First-principles data

Na2ScTiO4 (sodium scandium titanium oxide) in P2/m, monoclinic, biaxial ε∥ = +0.8%, (001) plane by DFT-PBEsol => net spin moment 0.12 μ_B/atom
CrZr2NbN4 (chromium zirconium niobium nitride) in I-4m2, tetragonal, ferromagnetic order by hybrid DFT (HSE06) => net spin moment 0.40 μ_B/atom
MnS (manganese sulfide) in R-3m, rhombohedral, using the MnSe cell parameters by r2SCAN+rVV10 => net spin moment 0.00 μ_B/atom
Mn4NiC2As in P-6m2, hexagonal by DFT-PBEsol => net spin moment 1.03 μ_B/atom
Fe2Rh5Pt intermetallic in I4/mmm, tetragonal, biaxial ε∥ = +3%, (001) plane by BLYP+SOC => net spin moment 0.98 μ_B/atom
BaMoSe3 in P63/mmc by MS1 => net spin moment 0.30 μ_B/atom
Co3Pd5 intermetallic in P4/mmm, tetragonal, biaxial ε∥ = +3%, (001) plane by hybrid DFT (HSE06) => net spin moment 1.01 μ_B/atom
CdMoF6 (cadmium molybdenum fluoride) in R-3, rhombohedral by DFT (LDA) => net spin moment 0.25 μ_B/atom